{"formula": "hexagonal In1 N1", "sg": "No. 186", "case": "prism-plane stacking fault with (11-20) fault plane, translation 1/2[1-101], fault repeat distance of 30 Å", "xc": "HSE06 on r2SCAN geometries", "remark": "not checked against measurements; a shift away from the gap comes only from the repetition", "theoretical band gap narrowing [eV]": 0.019, "valence band edge relative to the perfect crystal's [eV]": 0.036, "conduction band edge relative to the perfect crystal's [eV]": 0.016}